Calculated properties

compound	space group	system	functional	remark	result
Y2OsNiSi2Ge2	Pm	-	r²SCAN+rVV10	doubtful: it includes the strain energy of another functional's geometry	Y2OsNiGe4–Y2OsNiSi4 mixing energy (Amm2 endmembers as reference) 1.259 meV/atom
SnGeTe3	-	Al substituting for Ge in a sheet, 1 in 6	DFT (r2SCAN)	-	ΔE_sub -0.69 eV
MgV4AlC2	P-6m2	-	hybrid DFT (HSE06)	-	mean density of states in a window of roughly ±0.2 eV centred on EF 0.450 states/eV per atom
FeCo3Ge(001)	Cmcm	film thickness 5.9 Å	hybrid DFT (HSE06)	-	calculated E_gap 0.00 eV
FeRuAg2O8	I-4	-	DFT (r2SCAN)	-	calculated E_gap 0.00 eV
Cd4Zn6Te3SSe6	Pm	-	PET-OMat-S (machine-learned potential)	-	bulk modulus B0 46 GPa
Hf3Zr3NbN7	Cm	-	v2-sregTM	-	mean density of states in a window of roughly ±0.4 eV centred on EF 0.329 states/eV per atom
HgZnSeTe	Pm	neutral vacant Te site (next to 3 Hg and 1 Zn), supercell of 24 atoms	DFT-PBEsol	-	calculated max. energy gap near EF 0.360 eV; calculated highest occupied to lowest unoccupied eigenvalue gap 0.360 eV
Ti5Sb3(101)	I4/mcm	film thickness 9.6 Å	hybrid DFT (HSE06)	-	calculated E_gap 0.00 eV
UO2F2	R-3m	ultrathin sheet, layer count 3	r²SCAN+rVV10+SOC	-	ionisation energy 9.00 eV
TaAu2Cu(110)	P4mm	film thickness 6.1 Å	r²SCAN+SOC	doubtful: it includes the strain energy of another functional's geometry	surface energy 1.70 J m⁻²
GaAl2As3(10-10)	P6_3mc	film thickness 3.5 Å	PET-OMat-S (machine-learned potential)	-	surface energy 0.48 J m⁻²